DFT results

K2SrBeI4Br2 (space group Cmc2_1) (temperature: 300) was studied in r2SCAN, where its highest principal lattice thermal conductivity (LTC) at room temperature from an r2SCAN phonon BTE calculation equals 0.34 W m-1 K-1, its isotope-pure κ_ph at room temperature, averaged over directions (BTE, r2SCAN) equals 0.29 W m-1 K-1, its proportion of heat-carrying phonon scattering due to four-phonon interactions in an r2SCAN BTE calculation at room temperature equals 18.7 %, its r2SCAN BTE mean free path Λ_50 at 50% thermal conductivity accumulation at room temperature equals 9.3 nm, its lattice contribution to the thermal conductivity along a at room temperature (Boltzmann transport, r2SCAN functional) equals 0.27 W m-1 K-1 and its κ_L along b at room temperature (r2SCAN, phonon BTE) equals 0.25 W m-1 K-1.
CdGeTeO6 (space group P312) (temperature: 300) was studied in r2SCAN, where its highest principal lattice thermal conductivity (LTC) at room temperature from an r2SCAN phonon BTE calculation equals 10.82 W m-1 K-1, its isotope-pure κ_ph at room temperature, averaged over directions (BTE, r2SCAN) equals 9.42 W m-1 K-1, its proportion of heat-carrying phonon scattering due to four-phonon interactions in an r2SCAN BTE calculation at room temperature equals 7.7 %, its r2SCAN BTE mean free path Λ_50 at 50% thermal conductivity accumulation at room temperature equals 36.8 nm, its lattice contribution to the thermal conductivity along a at room temperature (Boltzmann transport, r2SCAN functional) equals 10.82 W m-1 K-1 and its κ_L along b at room temperature (r2SCAN, phonon BTE) equals 10.82 W m-1 K-1.
Within r2SCAN, Be7SiN6 (space group P-4m2) (temperature: 300) is found to have a highest principal lattice thermal conductivity (LTC) at room temperature from an r2SCAN phonon BTE calculation of 36.41 W m-1 K-1, an isotope-pure κ_ph at room temperature, averaged over directions (BTE, r2SCAN) of 28.65 W m-1 K-1, a proportion of heat-carrying phonon scattering due to four-phonon interactions in an r2SCAN BTE calculation at room temperature of 8.6 %, a r2SCAN BTE mean free path Λ_50 at 50% thermal conductivity accumulation at room temperature of 21.1 nm, a lattice contribution to the thermal conductivity along a at room temperature (Boltzmann transport, r2SCAN functional) of 36.41 W m-1 K-1 and a κ_L along b at room temperature (r2SCAN, phonon BTE) of 36.41 W m-1 K-1.
Within r2SCAN, Ag4MgCdGe2Te8 (space group P-4) (temperature: 300) is found to have a highest principal lattice thermal conductivity (LTC) at room temperature from an r2SCAN phonon BTE calculation of 0.99 W m-1 K-1, an isotope-pure κ_ph at room temperature, averaged over directions (BTE, r2SCAN) of 0.97 W m-1 K-1, a proportion of heat-carrying phonon scattering due to four-phonon interactions in an r2SCAN BTE calculation at room temperature of 22.1 %, a r2SCAN BTE mean free path Λ_50 at 50% thermal conductivity accumulation at room temperature of 71.3 nm, a lattice contribution to the thermal conductivity along a at room temperature (Boltzmann transport, r2SCAN functional) of 0.99 W m-1 K-1 and a κ_L along b at room temperature (r2SCAN, phonon BTE) of 0.99 W m-1 K-1.
Within r2SCAN, MgAl2O4 (space group P4122) is found to have a highest principal lattice thermal conductivity (LTC) at room temperature from an r2SCAN phonon BTE calculation of 47.70 W m-1 K-1.
Within r2SCAN, B2O3 (space group Imm2) (temperature: 300) is found to have a highest principal lattice thermal conductivity (LTC) at room temperature from an r2SCAN phonon BTE calculation of 198.72 W m-1 K-1, an isotope-pure κ_ph at room temperature, averaged over directions (BTE, r2SCAN) of 145.82 W m-1 K-1, a proportion of heat-carrying phonon scattering due to four-phonon interactions in an r2SCAN BTE calculation at room temperature of 1.2 %, a r2SCAN BTE mean free path Λ_50 at 50% thermal conductivity accumulation at room temperature of 100.7 nm, a lattice contribution to the thermal conductivity along a at room temperature (Boltzmann transport, r2SCAN functional) of 198.72 W m-1 K-1 and a κ_L along b at room temperature (r2SCAN, phonon BTE) of 121.83 W m-1 K-1. Experiment gives B2O3 (amorphous) a thermal conductivity of 0.58 W/(m K) (300 K).
ZnGaON (space group R3m) (temperature: 300) was studied in r2SCAN, where its highest principal lattice thermal conductivity (LTC) at room temperature from an r2SCAN phonon BTE calculation equals 60.47 W m-1 K-1, its isotope-pure κ_ph at room temperature, averaged over directions (BTE, r2SCAN) equals 63.34 W m-1 K-1, its proportion of heat-carrying phonon scattering due to four-phonon interactions in an r2SCAN BTE calculation at room temperature equals 6.0 %, its r2SCAN BTE mean free path Λ_50 at 50% thermal conductivity accumulation at room temperature equals 187.4 nm, its lattice contribution to the thermal conductivity along a at room temperature (Boltzmann transport, r2SCAN functional) equals 60.47 W m-1 K-1 and its κ_L along b at room temperature (r2SCAN, phonon BTE) equals 60.47 W m-1 K-1.
SrPt4As6 (space group C2/c) was studied in r2SCAN, where its highest principal lattice thermal conductivity (LTC) at room temperature from an r2SCAN phonon BTE calculation equals 10.07 W m-1 K-1.